First-principles data

compound  system  method  remark  result
a-Al2O3-coated a-InGa3Zn2O8  Zn atom (bonded to 4 O at 1.89 to 2.19 Å; 2.9 Å from the defect's centre; 0.4 Å into the amorphous InGa3Zn2O8 from the interface) at an O vacancy with added 2 H (charge +4; 1.1 Å into the amorphous Al2O3 from the interface) in a stack  r2SCAN ΔSCF on HSE06 geometries  atoms' shifts narrowly missed their lab check; one small model of the interface; includes a wider rearrangement of the stack; atoms move off their sites; the passivant doesn't stay bonded at the defect  core-level Zn 2p binding-energy shift (relative to the mean line inside the amorphous InGa3Zn2O8 without the defect) 1.89 eV
low-density amorphous structure of InGaZnO4 at 5.24 grams per cubic centimetre  Zn atom (with a share of the trapped electrons; neighbours O at 1.98, 1.99 and 2.02 Å; nearest metal In at 2.66 Å; 4.3 Å from the defect) at interstitial H (charge -1; as a hydroxyl; nearest metals Ga at 2.5 Å, In at 2.6 Å, In at 2.9 Å, Ga at 2.9 Å and In at 3.0 Å)  r2SCAN ΔSCF  not checked against measurements; a learned potential made the glass; metals trap two of the electrons, and in HSE06 such forms are almost never as stable as charge +1; includes a lasting rearrangement of the glass; without the cell's charged background, about 0.2 eV higher per unit of positive charge  core-level Zn 2p binding-energy shift (relative to its element's mean in the defect-free film) 0.05 eV